W5Mo4, film, in (100) orientation,, ≈9 Å thick, W → Ru substitution at the outermost W sites; BLYP; theoretical energy band gap: 0.00 eV
Ga4P3Bi in P-43m; HSEsol; theoretical energy band gap: 0.59 eV
NbW8 (100) surface in I4/mmm, 19.0 Å thick film; hybrid DFT (HSE06); theoretical energy band gap: 0.00 eV
SnPt3S8 in P2/m; DFT (r2SCAN); theoretical energy band gap: 1.38 eV
Cs2Cd2SPo2 (010) surface in C2/m, 11.8 Å thick film; HISS; theoretical energy band gap: 2.34 eV
ScInAlN3 in C2/c; rev-vdW-DF2; theoretical energy band gap: 1.91 eV
Nb2VWC3 in R3m; DFT-PBEsol; theoretical energy band gap: 0.00 eV
Ni3Si4 (11-20) surface in R-3m, 9.0 Å thick film; DFT (LDA); theoretical energy band gap: 0.00 eV
Au2Al in Pnma; DFT (r2SCAN); theoretical energy band gap: 0.00 eV [lab value: Au2Al (phase not stated): band gap = 0 eV (metallic, no gap)]
Rb2CrCl4 in I4/mmm, (100) surface, 12.4 Å film; TM; theoretical energy band gap: 0.00 eV
Ba3TaTi2O9 in P-3m1; PBEsol+U; theoretical energy band gap: 0.00 eV
CdC4N2H4Cl2 (100) surface in C2/m, 17.3 Å thick film; HISS; theoretical energy band gap: 4.28 eV
NdSF in P4/nmm, (001) surface, 13.6 Å film; DFT-PBEsol (remark: doubtful: the run may have ended in a false, metastable or unconverged electronic or spin state); theoretical energy band gap: 0.00 eV [lab value: bulk NdSF (tetragonal, PbFCl type, P4/nmm): optical gap = 2.6 eV (diffuse reflectance)]
Li4BaAs2 (10-11) surface in R-3m, 11.4 Å thick film; WC; theoretical energy band gap: 0.99 eV
Hf2PdCu in P4/mmm; DFT-PBEsol; theoretical energy band gap: 0.00 eV
BaAuIn2Ge (100) surface in I4mm, 4.7 Å thick film; hybrid DFT (HSE06); theoretical energy band gap: 0.00 eV
TiNbWAl (110) surface in P4mm, 6.9 Å thick film; DFT-PBEsol; theoretical energy band gap: 0.00 eV
Pd2GeO6 in C2/m, 2D form, 1 monolayer; HSEsol; theoretical energy band gap: 3.28 eV
TiRu5Al4 (110) surface in P4/mmm, 6.4 Å thick film; HISS; theoretical energy band gap: 0.00 eV
AuZn4Ga in P4/mmm, (110) surface, 7.3 Å film; hybrid DFT (HSE06); theoretical energy band gap: 0.00 eV
Pt2Ag3 in R-3m; DFT-PBEsol; theoretical energy band gap: 0.00 eV
Ni5Pt3Pd6Al2 in C2; hybrid DFT (HSE06); theoretical energy band gap: 0.00 eV
Hf2Zr5TiC4N4 in C2/m; HISS; theoretical energy band gap: 0.00 eV
TiVGe in P4/nmm; DFT-PBEsol; theoretical energy band gap: 0.00 eV
Sc2CF2 in P-3m1, 2D form, 2L; HSE12s; theoretical energy band gap: 1.92 eV
Mo3InS3 in P63/m, (0001) surface, 11.1 Å film; DFT-PBEsol; theoretical energy band gap: 0.00 eV
LuSb5TeO12 in P1; HSE06+D3; theoretical energy band gap: 3.74 eV
MgSn7O8 in Amm2, 2D form, 2L; r²SCAN+D3(BJ); theoretical energy band gap: 1.70 eV
Ti5Te in Cmmm; hybrid DFT (HSE06); theoretical energy band gap: 0.00 eV
RhSbS (001) surface in P2_13, 9.0 Å thick film; mTASK; theoretical energy band gap: 0.54 eV
Sn2TeSeO10 in C2; DFT-PBEsol (remark: doubtful: two programs disagree under PBEsol); theoretical energy band gap: 1.35 eV
LaAgS2O8 in P-3m1; hybrid DFT (HSE06); theoretical energy band gap: 5.65 eV